According to r2SCAN, tetragonal BeLaSbO (P4/nmm, no. 129) has an electron effective mass of 0.33 m_0.
According to PET-MAD-S 1.6 (machine-learned potential), orthorhombic Ru$_{4}$NbMoTi$_{2}$ (Pmmm, no. 47) (-3.6% equibiaxial strain in (100)) has an average volume per atom of 14 Å³ per atom.
At the PBE level, BaMnSb2 (I4/mmm) (+0.5% biaxial strain in the (001) plane) shows a (001) out-of-plane strain of -0.436 %.
According to r2SCAN+rVV10, trigonal Al$_{3}$As$_{2}$Sb (P3m1, no. 156) has a calculated band gap E$_{g}$ of 1.0 eV.
According to MACE-MPA-0 (machine-learned potential), vacancy-ordered double perovskite cesium hexachlorotungstate(IV) has a bulk elastic modulus of 6 GPa.
According to HSE06, ScBi<sub>2</sub>AlO<sub>6</sub> (scandium bismuth aluminum oxide) (#44) has a calculated min. direct gap of 3.156 eV.
At the r2SCAN+D3(BJ) level, rhombohedral Al$_{3}$YO$_{6}$ (R3, no. 146) (in the YGa$_{3}$O$_{6}$ lattice) shows a calculated band gap E$_{g}$ of 5.3 eV.
According to PBEsol, YAu2P2 (I4/mmm) has a density of states within about 0.2 eV of the Fermi energy of 0.391 states/eV per atom.
At the rSCAN level, cubic Zn$_{2}$Pt (Fm$\bar{3}$m, no. 225) shows a density of states within about 0.2 eV of the Fermi energy of 0.272 states/eV per atom and an average v$_{F}$ of 11.03 10⁵ m/s.
At the PET-OMat-S (machine-learned potential) level, orthorhombic ordered Ta$_{0.5}$Nb$_{0.5}$O$_{2}$ (Cmmm, no. 65) (remark: without LO-TO splitting) shows a top zone-centre optical mode of 664 cm-1.
According to PBEsol, orthorhombic InB$_{2}$N$_{3}$ (Cmc2$_{1}$, no. 36) (-1.5% equibiaxial strain in (100)) has a calculated band gap E$_{g}$ of 1.2 eV.
At the TPSS level, orthorhombic InScY$_{2}$N$_{4}$ (Pmmm, no. 47) (under +6.75% shear between [100] and [010]) shows a calculated band gap E$_{g}$ of 0.5 eV.
As measured, SrTiO3 (Pm-3m) has a density of 5.12 g/cm³ (293 K). At the PBE level, hexagonal strontium titanium oxide (P6$_{3}$/mmc, no. 194) shows a unit-cell parameter a of 5.622 Å, a unit cell dimension c of 13.86 Å, a mass per unit volume of 4.821 g/cm^3, a mean nearest-neighbour (NN) spacing of 2.099 Å and a min. NN distance for Ti of 1.916 Å.
At the PBE+D3(BJ) level, orthorhombic bismuth selenide bromide (Pnma, no. 62) (under uniaxial strain of -0.8% in the [100] direction) shows a longest Br–neighbour distance in the first coordination sphere of 3.076 Å.
According to PBEsol, cubic InAuCu$_{2}$ (F$\bar{4}$3m, no. 216) (external pressure of 4 GPa) has an average volume per atom of 15 Å³ per atom.
At the PBE level, monoclinic Ni$_{2}$Ti$_{2}$GeSi$_{3}$ (Pm, no. 6) (+3% equibiaxial strain in (001)) shows a longest Ti–neighbour distance in the first coordination sphere of 3.146 Å and a (001) out-of-plane strain of -2.624 %.